Simulation summary

1. Hf$_6$N$_2$O (No. 162), pressurized to 2.5 GPa: HISS average DOS within approximately ±0.2 eV of the Fermi level 0.483 states/eV per atom
2. W (Pm-3n), -2.4% biaxial strain in the (110) plane: r²SCAN crystal density 19.43 g/cm3, nearest-neighbor distance averaged over all atoms 2.571 angstrom, shortest W–neighbor distance in the first coordination shell 2.466 angstrom, largest W–ligand distance in the first coordination shell 3.127 angstrom, lattice strain Δd/d$_0$ of the (110) planes 2.288 %; vs experiment: unstrained W (β-W (A15), Pm-3n): density 19 g/cm³ (X-ray density from lattice constant)
3. MgSc2Zr (P4/mmm): r²SCAN (remark: without LO-TO splitting) highest phonon wavenumber at q = 0 (without LO–TO splitting) 248 1/cm
4. Cd3ZnS4 (P3m1): LDA calculated lowest direct bandgap 1.018 eV
5. GaAl6N3As4 (C2/m): PBEsol bulk modulus B 90 GPa
6. MgMn$_4$Nb (No. 216): HSE06 minimum optical phonon frequency ω$_{min}$ at the Γ point (imaginary modes negative) -45.39 1/cm
7. TiPb2O6 (P-31m): WC bulk modulus B 158 GPa
8. tulameenite (CuPt$_2$Fe): PET-OMat-S (machine-learned potential) cell volume per atom 14 Å^3/atom
9. Mg$_4$S$_2$SeTe (No. 8): PBEsol E$_{form}$ -1.2 eV/atom
10. Mo$_2$NbSiC$_4$ (No. 156): r²SCAN crystal density 6.098 g/cm3, nearest-neighbor distance averaged over all atoms 1.978 angstrom, lattice parameter a 3.429 angstrom, lattice parameter c 9.652 angstrom, mean bond length between the Nb site and its 4 nearest neighbours 2.086 angstrom
11. BeLiAs (No. 186): PET-MAD-S 1.6 (machine-learned potential) C44 64.87 GPa, ν$_H$ 0.140, polycrystalline longitudinal elastic wave velocity v$_l$ 6.396 km s⁻¹, speed of sound (shear waves, polycrystal) 4.137 km s⁻¹, Debye temperature from elastic wave velocities 569.3 K
12. Ca$_6$S$_5$Se (No. 12), under uniaxial strain of -3% in the [100] direction: PBEsol minimum optical phonon frequency ω$_{min}$ at the Γ point (imaginary modes negative) 125.6 1/cm, average high-frequency dielectric constant 5.371, long-wavelength refractive index n$_∞$ averaged over polarisation directions 2.317